DFT results

hybrid DFT (HSE06) predicts that a neutral Cd vacancy (site 2 of 2) in monoclinic Mg₂CdZnO₄ in Pm (relative to the pure elements, supercell of 32 atoms) (remark: doubtful: it includes the strain energy of another functional's geometry) has a formation energy E_f of 5.6 eV.
r2SCAN+D3(BJ) predicts that a neutral Te vacancy (next to 3 Cd and 1 Mg) in orthorhombic MgCd₃SeTe₃ in Amm2 (relative to the pure elements, supercell of 32 atoms) has a formation energy E_f of 3.1 eV.
hybrid DFT (HSE06) predicts that a neutral Se vacancy (site 3 of 3) in Cd3Hg2Se5 in Cm (30-atom cell, from the pure elements) has a formation energy E_f of 2.2 eV.
DFT (r2SCAN) predicts that a neutral Al-on-Ga antisite (site 4 of 5) in Ga5AlP2As4 in Pmm2 (24-atom cell, from the pure elements) has a formation energy E_f of -0.4 eV.
hybrid DFT (HSE06) predicts that a neutral Se vacancy (site 1 of 3) in monoclinic ordered GeSe₀.₇₅Te₀.₂₅ in Pm (relative to the pure elements, supercell of 32 atoms) (remark: doubtful: it includes the strain energy of another functional's geometry) has a formation energy E_f of 2.4 eV.
MACE-MPA-0 (machine-learned potential) gives neutral U on the Cd site in beta-UCdO₄ (relative to the pure elements, supercell of 24 atoms) a formation energy E_f of -5.7 eV.
PET-OMat-S (machine-learned potential) predicts that neutral Co on the Ag site (site 2 of 2) in monoclinic Co₃Ag₂Cu₃ in Cm (relative to the pure elements, supercell of 24 atoms) has a formation energy E_f of -0.3 eV.
r2SCAN+SOC gives neutral Al on the Ga site (site 1 of 2) in tetragonal ordered IrGa₀.₇₅Al₀.₂₅ in P4/mmm (relative to the pure elements, supercell of 32 atoms) (remark: doubtful: it includes the strain energy of another functional's geometry) a formation energy E_f of -1.1 eV.
hybrid DFT (HSE06) gives a neutral Mo vacancy in tetragonal ordered Ta₁.₅Nb₀.₅Mo in P4/mmm (relative to the pure elements, supercell of 24 atoms) (remark: doubtful: it includes the strain energy of another functional's geometry) a formation energy E_f of 3.4 eV.
DFT (r2SCAN) gives neutral Si on the Ge site in orthorhombic ordered Ge₀.₁₂₅Si₀.₈₇₅ in Pmn2₁ (Si-rich case, periodic cell with 32 atoms) a formation energy E_f of 0.0 eV.
optPBE-vdW gives neutral Ta on the Nb site in trigonal TaNbC in P3m1 (relative to the pure elements, supercell of 27 atoms) (remark: doubtful: it includes the strain energy of another functional's geometry) a formation energy E_f of -0.1 eV.
DFT (LDA) gives neutral Hf on the Ru site in tetragonal HfRuNiSi₂ in I-4m2 (relative to the pure elements, supercell of 25 atoms) (remark: doubtful: it includes the strain energy of another functional's geometry) a formation energy E_f of 1.5 eV.
hybrid DFT (HSE06) gives a neutral H interstitial defect in tetragonal MgY₂Sn₉ in P4/mmm (relative to the pure elements, supercell of 24 atoms) (remark: doubtful: it includes the strain energy of another functional's geometry) a formation energy E_f of 0.8 eV.
r2SCAN+SOC predicts that a neutral Ti-on-Al antisite in TiMo5PtAl in Pmm2 (32-atom cell, from the pure elements) (remark: doubtful: it includes the strain energy of another functional's geometry) has a formation energy E_f of 0.5 eV.
r2SCAN+rVV10 predicts that a neutral Mg vacancy (site 2 of 7) in orthorhombic Mg₁₄NiSn in Amm2 (relative to the pure elements, supercell of 32 atoms) has a formation energy E_f of 0.9 eV.
DFT (r2SCAN) gives a neutral Tl self-interstitial in cubic LiScTl₂F₆ in Fm-3m (relative to the pure elements, supercell of 40 atoms) a formation energy E_f of 4.8 eV.